Calculated properties

A Zn atom (bonded to 4 O; 3.28 Å from the defect) at interstitial H (charge -1; as H on metal; nearest metals Zn at 1.7 Å, In at 1.8 Å, Ga at 2.5 Å, Zn at 3.3 Å and Zn at 3.3 Å) in amorphous InGaZnO4 (cooled at 270 K/ps) was studied in r2SCAN (remark: not checked against measurements; a learned potential made the glass; usually not the lowest form at this charge; without the cell's charged background, about 0.2 eV higher per unit of positive charge; with the core hole its sign may differ), where its Zn 1s binding energy shift in the initial-state approximation, relative to the Zn mean in the pristine film equals 0.06 eV and its Zn 1s binding energy shift in the initial-state approximation, relative to the same atom without the defect equals 0.13 eV.